We ran PBEsol ΔSCF on r2SCAN+rVV10 geometries on an F atom (bonded to Mo; F-Mo 1.84 Å) of intact adsorbed MoF6 on clean m-HfO2(001) (coverage 0.95 × 10¹⁴ cm⁻²) (remark: its lab check passed, but had no case like this; the surface is metastable, as it has a lower form; partly dissociated, with a bond stretched by over 18%; at best metastable, as a reacted form is lower; a bond of the surface opens; less sure, as electrons probably drifted into a level that the hole pulls down) and found that its F 1s core ionization energy (relative to the vacuum level of the surface with no adsorbate, calibrated using one experimental peak) is 690.56 eV.
We ran PBEsol ΔSCF on r2SCAN+rVV10 geometries on an F atom (in ClF, which has no bond to the surface; bonded to Cl) of reacted ClF3 (split into ClF2 (with no bond to the surface) and F (on H)) on AlN(0001) with three NH2 and one NH3 per four outermost Al atoms, one on each (coverage 1.00 × 10¹⁴ cm⁻²) (remark: its lab check passed, but had no case like this; the slab has an unscreened polarization field; the slab's own field lowers the top's lines by roughly 0.55 eV against the substrate's; other products may be lower; less sure, as electrons probably drifted into a level that the hole pulls down) and found that its F 1s core ionization energy (relative to the vacuum level of the surface with no adsorbate, calibrated using one experimental peak) is 688.14 eV.
When an added F atom (bonded to 1 Al at 1.67 Å; 0.8 Å into the amorphous SiO2 from the interface at the metal face (0001) of Al0.25Ga0.75N) at a Ga dangling bond (backed by three N) with added F (charge 0; at the interface at the metal face (0001) of Al0.25Ga0.75N) in a stack of SiO2 on the polar faces of Al0.25Ga0.75N is calculated with r2SCAN ΔSCF on HSE06 geometries (remark: atoms' shifts narrowly missed their lab check; one small model of the interface; the passivant doesn't stay bonded at the defect; the defect has rebonded away from its first site), the fluorine 1s core-electron binding energy (ref. Al0.25Ga0.75N VBM, single-line experimental calibration) is 682.50 eV.